DFT results

| Compound | Space group | System | Method | Remark | Minimum site-exchange energy of two unlike atoms [eV] |
|---|---|---|---|---|---|
| Ca1 La1 Ni17 | R3m | - | r2SCAN | - | -0.03 |
| As1 K1 Mn1 | P4/nmm | - | r2SCAN | - | 3.88 |
| La2GaSb4 | P-4m2 | - | r2SCAN+rVV10 | another defect is cheaper | 1.97 |
| Bi2 Co1 Tm6 | P6̄2m | - | r2SCAN | - | 1.80 |
| Y5Si4 | P21/c | - | r2SCAN | another defect is cheaper | 4.01 |
| La3 O1 Pb1 | Pm3̄m | - | r2SCAN+rVV10 | - | 3.04 |
| Bi3 Ni1 Th5 | P6₃/mcm | - | r2SCAN | - | 1.75 |
| BaHoAgTe3 | Cmcm | - | r2SCAN | another defect is cheaper | 1.82 |
| Sc6Co5 | Immm | - | r2SCAN | - | 2.66 |
| Ir1 Sb2 | Pa3̄ | elements: metals | r2SCAN | - | 1.55 |
| Fe11Os5 | P4/mmm | - | r2SCAN | - | -0.15 |
| Cd1 Li2 Si1 | P6₃/mmc | - | r2SCAN | - | 0.57 |